Simulation summary

[r²SCAN] tetragonal TiGeO4 (I-4m2), biaxially strained by -2% in the (001) plane: calculated lowest direct band-gap energy E_dir = 3.138 eV
[GGA-PBEsol] rhombohedral Ag4CaP2 (R-3m): single-crystal elastic constant C33 = 100.9 GPa, single-crystal elastic constant C44 = 25.83 GPa, Poisson's ratio from the Hill-averaged bulk and shear moduli = 0.362, longitudinal wave velocity of the polycrystalline aggregate = 4.053 km s⁻¹, polycrystalline shear wave velocity = 1.885 km s⁻¹, θD from elastic constants = 241.0 K